DFT results

Within PBEsol+DMFT, CoAg2AuIn2 in P3m1 (in the CoAg2CuIn2 lattice) is found to have a largest long-lived d-shell local moment in the paramagnetic state of 1.228 Bohr magnetons, a maximum instantaneous local moment of a d shell of 1.661 Bohr magnetons and a quasiparticle mass enhancement factor m*/m_b of 3.393.
Within PBEsol+DMFT, RuIr3 in Pm-3m is found to have a largest long-lived d-shell local moment in the paramagnetic state of 0.107 Bohr magnetons, a maximum instantaneous local moment of a d shell of 1.560 Bohr magnetons and a quasiparticle mass enhancement factor m*/m_b of 1.061.
Ru5Ir2Ni in R-3m (in the Ru5Co2Ni lattice) was studied in PBEsol+DMFT, where its largest long-lived d-shell local moment in the paramagnetic state equals 0.264 Bohr magnetons, its maximum instantaneous local moment of a d shell equals 1.579 Bohr magnetons and its quasiparticle mass enhancement factor m*/m_b equals 1.266.
Within PBEsol+DMFT, CaMn2Sn2 in I4/mmm (remark: not the ground state) is found to have a largest long-lived d-shell local moment in the paramagnetic state of 3.131 Bohr magnetons and a maximum instantaneous local moment of a d shell of 3.366 Bohr magnetons.
Within PBEsol+DMFT, MgHfNbC in P2/m is found to have a largest long-lived d-shell local moment in the paramagnetic state of 0.114 Bohr magnetons, a maximum instantaneous local moment of a d shell of 1.720 Bohr magnetons and a quasiparticle mass enhancement factor m*/m_b of 1.055.
CoNiAgCu in Pmm2 (uniaxially strained by -1% along [001]) was studied in PBEsol+DMFT, where its largest long-lived d-shell local moment in the paramagnetic state equals 1.373 Bohr magnetons, its maximum instantaneous local moment of a d shell equals 1.756 Bohr magnetons and its quasiparticle mass enhancement factor m*/m_b equals 4.168.
Ru4CuAl3 in P4/mmm was studied in PBEsol+DMFT, where its largest long-lived d-shell local moment in the paramagnetic state equals 0.197 Bohr magnetons, its maximum instantaneous local moment of a d shell equals 1.455 Bohr magnetons and its quasiparticle mass enhancement factor m*/m_b equals 1.248.
Within PBEsol+DMFT, Y3Co2Sn3 in C2/m is found to have a largest long-lived d-shell local moment in the paramagnetic state of 0.156 Bohr magnetons, a maximum instantaneous local moment of a d shell of 1.389 Bohr magnetons and a quasiparticle mass enhancement factor m*/m_b of 1.183.
FePtCuNi2 in Pm (Pm ordering, 43% unlike pairs) was studied in PBEsol+DMFT, where its largest long-lived d-shell local moment in the paramagnetic state equals 2.393 Bohr magnetons and its maximum instantaneous local moment of a d shell equals 2.679 Bohr magnetons.
Within PBEsol+DMFT, Mg2PdO3 in Immm (applied [100]–[010] shear of +6.75%) is found to have a largest long-lived d-shell local moment in the paramagnetic state of 1.617 Bohr magnetons and a maximum instantaneous local moment of a d shell of 1.709 Bohr magnetons.
Within PBEsol+DMFT, CrV2CN2 in I4/mmm (remark: not the ground state) is found to have a largest long-lived d-shell local moment in the paramagnetic state of 0.813 Bohr magnetons, a maximum instantaneous local moment of a d shell of 2.034 Bohr magnetons and a quasiparticle mass enhancement factor m*/m_b of 1.665.
Within PBEsol+DMFT, LaCuSb2O7Cl in P4/mmm (under 12 GPa) is found to have a largest long-lived d-shell local moment in the paramagnetic state of 0.840 Bohr magnetons and a maximum instantaneous local moment of a d shell of 0.931 Bohr magnetons.